[r2SCAN] orthorhombic Co5Ni3 in Cmmm: maximum local moment m_max = 2.01 μB, magnetization = 1.55 T, absolute value of the spin polarization at EF = 69 %, energetic preference for ferromagnetism over the lowest-lying alternative ordering = 120 meV per magnetic atom
[r2SCAN] V3Se3S in P21/m: maximum local moment m_max = 1.87 μB, magnetization = 0.00 T, absolute value of the spin polarization at EF = 0.00 %, energetic preference for ferromagnetism over the lowest-lying alternative ordering = -52 meV per magnetic atom
[r2SCAN] hexagonal LaNi2Ru3 in P6/mmm (remark: the magnetic order is undecided): maximum local moment m_max = 0.33 μB, magnetization = 0.13 T, absolute value of the spin polarization at EF = 6 %, energetic preference for ferromagnetism over the lowest-lying alternative ordering = 3 meV per magnetic atom
[r2SCAN] orthorhombic Y2InN in Cmcm (remark: the magnetic order is undecided): maximum local moment m_max = 0.09 μB, magnetization = 0.09 T, absolute value of the spin polarization at EF = 4 %
[r2SCAN] orthorhombic RuOF2 in Cmmm: maximum local moment m_max = 0.58 μB, magnetization = 0.00 T, energetic preference for ferromagnetism over the lowest-lying alternative ordering = -70 meV per magnetic atom
[r2SCAN+U] NaGdZn6Ni12O32 in Cm (remark: the magnetic order is undecided): maximum local moment m_max = 6.79 μB, magnetization = 0.16 T, energetic preference for ferromagnetism over the lowest-lying alternative ordering = 0.0 meV per magnetic atom
[r2SCAN] tetragonal K2NiO2 in I4/mmm: maximum local moment m_max = 1.29 μB, magnetization = 0.00 T, energetic preference for ferromagnetism over the lowest-lying alternative ordering = -8 meV per magnetic atom
[r2SCAN+rVV10] hexagonal InVI3 in P63/mmc: maximum local moment m_max = 2.57 μB, magnetization = 0.00 T, energetic preference for ferromagnetism over the lowest-lying alternative ordering = -93 meV per magnetic atom
[r2SCAN] Fe4NiGa in C2/m: maximum local moment m_max = 2.78 μB, magnetization = 1.81 T, absolute value of the spin polarization at EF = 49 %, energetic preference for ferromagnetism over the lowest-lying alternative ordering = 104 meV per magnetic atom
[r2SCAN] monoclinic LuY9Co8Al6 in Pm: maximum local moment m_max = 1.44 μB, absolute value of the spin polarization at EF = 1 %, energetic preference for ferromagnetism over the lowest-lying alternative ordering = -59 meV per magnetic atom
[r2SCAN] Sc6B8NF in R3m (remark: the magnetic order is undecided): maximum local moment m_max = 0.18 μB, magnetization = 0.02 T, absolute value of the spin polarization at EF = 2 %, energetic preference for ferromagnetism over the lowest-lying alternative ordering = -0.1 meV per magnetic atom
[r2SCAN+rVV10] tetragonal Zr2S in P4/nmm (remark: the magnetic order is undecided): maximum local moment m_max = 0.24 μB, magnetization = 0.00 T, absolute value of the spin polarization at EF = 0.00 %, energetic preference for ferromagnetism over the lowest-lying alternative ordering = -3 meV per magnetic atom
[r2SCAN] Mn2SbAs in P-6m2: maximum local moment m_max = 3.84 μB, magnetization = 1.11 T, absolute value of the spin polarization at EF = 5 %, energetic preference for ferromagnetism over the lowest-lying alternative ordering = 66 meV per magnetic atom
[r2SCAN+U] Ni5Cr2O8 in Immm: maximum local moment m_max = 2.53 μB, magnetization = 0.16 T, energetic preference for ferromagnetism over the lowest-lying alternative ordering = -71 meV per magnetic atom
[r2SCAN+U] rhombohedral NiAl2HfO6 in R3: maximum local moment m_max = 1.68 μB, magnetization = 0.00 T, energetic preference for ferromagnetism over the lowest-lying alternative ordering = -0.7 meV per magnetic atom
[r2SCAN] triclinic Cu6MnHfSb6F42 in P-1 (remark: the magnetic order is undecided): maximum local moment m_max = 4.04 μB, magnetization = 0.01 T, absolute value of the spin polarization at EF = 100 %, energetic preference for ferromagnetism over the lowest-lying alternative ordering = -1 meV per magnetic atom